## Au2Al2S3Te (C2)
PBEsol results
mean electronic relative permittivity: 8.617
long-wavelength refractive index (mean over directions): 2.936

## BaSrCa2P2O (I4mm)
PBEsol results
remark: doubtful
mean electronic relative permittivity: 8.942
long-wavelength refractive index (mean over directions): 2.990

## C2H4N2NiSe4 (P2_1/c)
N12 results
remark: doubtful
mean electronic relative permittivity: 5.024
long-wavelength refractive index (mean over directions): 2.241

## magnesium pyrovanadate (C2/m)
AK13 results
mean electronic relative permittivity: 3.888
long-wavelength refractive index (mean over directions): 1.972

## BaTiPb2O6 (F-43m)
EV93 results
mean electronic relative permittivity: 6.487
long-wavelength refractive index (mean over directions): 2.547
birefringence (extraordinary less ordinary index): 0.000

## lanthanum oxyorthosilicate (C2/c), biaxially strained by -3% in the (001) plane
r²SCAN results
mean electronic relative permittivity: 3.455
long-wavelength refractive index (mean over directions): 1.859
expt.: unstrained La2SiO5 (P21/c): refractive index 1.875 (at 589 nm, greatest principal value)

## AgSeO3 (P2_1/m)
EV93 results
remark: doubtful
mean electronic relative permittivity: 6.779
long-wavelength refractive index (mean over directions): 2.604

## BeCdHgS3 (Cm)
PBEsol results
remark: doubtful
mean electronic relative permittivity: 7.140
long-wavelength refractive index (mean over directions): 2.672

## LaSF (P4/nmm), -0.5% biaxial strain in the (001) plane
PBEsol results
remark: doubtful
mean electronic relative permittivity: 5.821
long-wavelength refractive index (mean over directions): 2.413
expt.: unstrained LaSF (P4/nmm): refractive index 2.06 (at 589 nm, middle principal value)

## RbLiPtF6 (P-31c)
PBEsol results
mean electronic relative permittivity: 2.207
long-wavelength refractive index (mean over directions): 1.486
birefringence (extraordinary less ordinary index): -0.046

## Ba2FeH6 (Fm-3m)
PBEsol results
remark: doubtful
mean electronic relative permittivity: 4.934
long-wavelength refractive index (mean over directions): 2.221

## Ba4Sb2S (I4/mmm)
AK13 results
mean electronic relative permittivity: 6.992
long-wavelength refractive index (mean over directions): 2.644